r2SCAN gives the (110) face of tetragonal LaC2 [I4/mmm] (t_film = 11.2 Å) a WF of 2.23 eV.
PBE gives the (11-20) surface of TaNbC2 [P-6m2] (7.4 Å film) a WF of 4.10 eV.
LDA gives a thin film exposing the (010) face of PtNiSi2 (around 12 Å in thickness, indices relative to the ordered structure's axes, outermost Pt exchanged for Ir) a WF of 5.09 eV.
r2SCAN gives the (10-10) surface of CoNi2Si6 [P-3m1] (9.8 Å film) a WF of 4.91 eV.